Simulation summary

crystal & space group & case & theory & remark & result \\
\hline
amorphous SiO2 surface bearing 4.1 OH groups per nm² & - & reaction O-H* + Hf(NMe2)4 → O-Hf(NMe2)3* + HNMe2 (Hf(NMe2)4 = tetrakis(dimethylamido)hafnium) at a full inhibitor layer of bis(dimethylamino)dimethylsilane (bound by SiMe2(NMe2)2 + H* → SiC4H12N* + C2H7N; 2.1 per nm²), less one molecule per cell,, simulation cell cross-section 1.45 nm² & ωB97M-V//r2SCAN+rVV10 & not checked against measurements; one patch of a glass that a learned potential made; the reference layer relaxed to a lower form; the slab has a lower form & final-state energy with products adsorbed, relative to reactants at infinite separation -2.17 eV; reaction energy including product desorption, relative to the separated reactants -1.43 eV \\
reaction of adsorbed HF with adsorbed O to form adsorbed OH and adsorbed F on molybdenum (110) & - & - & harmonic transition-state theory on rev-vdW-DF2 & this method missed its lab check on barriers & log10 of the forward rate constant in s⁻¹ at 200 °C, per site at unit coverages 12.4; log10 of the forward rate constant in s⁻¹ at 300 °C, per site at unit coverages 12.2; log10 of the forward rate constant in s⁻¹ at 400 °C, per site at unit coverages 12.1; base-10 logarithm of the per-site reverse rate constant in s⁻¹ at 300 °C and unit coverages 9.0 \\
low-density amorphous structure of InGaZnO4 at 4.75 grams per cubic centimetre & - & Ga atom (bonded to 4 O at 1.82 to 1.88 Å) (the higher in coupling of 2 such), undefected host, quenched structure no. 4 & HSE06 on r2SCAN geometries & such values missed their lab check; a learned potential made the glass; the sign means little, as η is near 1 & C_Q(⁷¹Ga) 16.9 MHz \\
AlCl3 on an initially clean (100) surface of MgO & - & 0.71 intact molecules per nm² & RPBE-D3//r2SCAN+rVV10 & not checked against measurements & adsorption energy with respect to 1/2 Al2Cl6(g) -2.16 eV \\
single Ru adatom on Cu(111) with 0.25 ML In substituted into the top layer & - & - & transition-state theory on RPBE with r2SCAN+rVV10's prefactor & not checked against measurements; functionals disagree on its spin; the added element's arrangement is assumed & jump rate per path along the easiest diffusion direction at 25 °C 230 s⁻¹; jump rate per path along the easiest diffusion direction at 100 °C 24000 s⁻¹; jump rate per path along the easiest diffusion direction at 250 °C 4.7e+06 s⁻¹; jump rate per path along the easiest diffusion direction at 400 °C 8.9e+07 s⁻¹ \\
wurtzite Al0.75Sc0.25N carrying Ca on the cation sublattice at 4.17% site occupancy and O on the anion sublattice at 4.17% site occupancy & - & no applied stress, one SQS realization with cell contents Al34Sc12Ca2N46O2 & r2SCAN+rVV10 & - & static dielectric constant perpendicular to c at fixed strain 9.15; clamped static relative permittivity along the c axis 12.42 \\
iridium (Ir) & Fm-3m, no. 225 & nitrogen interstitial at an intrinsic-type stacking fault with (111) fault plane & r²SCAN & - & Bader charge of N at the lowest-energy site in the fault -0.93 e; distance between nitrogen and its closest atom at the energetically most favorable site in the fault 1.912 Å; Bader charge of N far from the fault -0.93 e; nearest-neighbor distance of N far from the fault 1.901 Å; relaxation volume at a bulk-like site far from the fault plane 10.6 Å^3 \\
N on O's site in amorphous In-Ga-Zn oxide (In:Ga:Zn = 4:2:3) & - & at an O site originally bonded to Zn at 2.08 Å, In at 2.11 Å, In at 2.18 Å, In at 2.21 Å & r²SCAN & a learned potential made the glass; not checked against measurements, and a related check on crystals missed; one site in one model & incorporation energy of ½N2 into the O vacancy (initial charge 0, final charge -1, Fermi energy at the CBM, negative if exothermic) 0.75 eV; incorporation energy of ½N2 into the O vacancy (initial charge +2, final charge -1, Fermi energy at the CBM, negative if exothermic) 1.25 eV \\
amorphous In-Ga-Zn oxide (In:Ga:Zn = 1:3:6) & - & O atom (neighbours Ga at 1.85 Å (which has 4 O), Ga at 1.85 Å (4 O), Zn at 2.02 Å (3 O); 3.46 Å from the defect) at an O vacancy (charge 0; the missing O was bonded to 1 Ga and 2 Zn; nearest metals Ga at 1.5 Å, Zn at 1.6 Å, Zn at 2.6 Å, Ga at 2.9 Å and Zn at 3.7 Å), 1 eV broadening, energy scale calibrated to ZnO's measured peak & r2SCAN with half a core hole & not checked against measurements; a learned potential made the glass; includes a lasting rearrangement of the glass & absolute height of the 1st of 3 peaks in the oxygen K-edge absorption spectrum 0.73 Mb; maximum cross-section σ_max of O K-edge absorption peak 2 of 3 1.36 Mb; photoabsorption cross-section σ at the 3rd of 3 O K-edge peaks 0.46 Mb \\
β-Ga2O3 & C2/m & Fe on Ga's site, charge +1, spin 2, on the Ga site with 6 O at a mean 2.00 Å, about C1 symmetry, nucleus: O with 1 Fe at 1.84 Å and 2 Ga at 1.90 to 2.06 Å, 1.84 Å from the atom with the most spin & HSE & the ground state is unsure & p-projected spin magnetization within the atom's PAW sphere 0.020 electrons \\
bare Mo(110) versus amorphous SiO2 with 4.1 OH per nm² & - & initial uptake of MoCl5 after the inhibitor butanoic acid (100 Pa; a layer with a one-molecule gap in each cell wherever it stays), precursor at 10 Pa & transition-state theory on r2SCAN+rVV10 (no better than guessing on published processes) & this method missed its lab check on sticking probabilities; first steps on ideal surfaces, not a film's selectivity; one patch of a glass that a learned potential made; the slab has a lower form; this approach missed its lab check on selectivity; uptake on SiO2 is rough & log10 uptake rate on Mo(110) minus log10 uptake rate on SiO2 at 250 °C 2.8 \\
gas-phase reaction HfF4(NH2Me) → HfF4 + MeNH2 & - & - & r2SCAN-D4//PBE0-D3(BJ) & not checked against measurements & ΔH_diss(298 K) of the bond 108.8 kJ/mol \\